{"formula": "CsIn2GaTh3Te3", "sg": "Cm", "xc": "r2SCAN+rVV10", "density ρ [g cm⁻³]": 7.06, "energy above the convex hull of competing phases [meV atom⁻¹]": 40, "E_coh per atom [eV/atom]": 4.58, "total density of states (TDOS) at EF [per eV per atom]": 0.25}
{"formula": "NaH", "sg": "Fm-3m", "case": "(100) surface, against: Si", "xc": "r2SCAN+rVV10", "semilocal IP [eV]": 4.59, "semilocal EA [eV]": 0.20}
{"formula": "pyrochlore Lu2Ti2O7", "sg": "Fd-3m", "xc": "r²SCAN", "atomic volume [Å^3/atom]": 11.4}
{"formula": "ZrSiO4", "sg": "I41/amd", "lab value": "density 4.56 g/cm³ (tetragonal, 293 K)", "xc": "r²SCAN", "density ρ [g cm⁻³]": 4.63, "energy above the convex hull of competing phases [meV atom⁻¹]": -40, "E_coh per atom [eV/atom]": 7.04}
{"formula": "orthorhombic HfTi2Ga", "sg": "Cmcm", "xc": "r²SCAN", "E_f [eV/atom]": -0.30}
{"formula": "orthorhombic Lu2Ti2O5Se2", "sg": "Cmmm", "xc": "r²SCAN", "E_f [eV/atom]": -3.04}
{"formula": "Mn2Pd5Pb", "sg": "C2/m", "xc": "r²SCAN", "shear elastic modulus [GPa]": 52, "Young's modulus of elasticity [GPa]": 138}
{"formula": "(100)-oriented monoclinic TaNi4IrAuTe2 surface", "sg": "C2/m", "case": "spin-paired calculation", "xc": "r²SCAN", "surface energy σ [J m⁻²]": 0.24}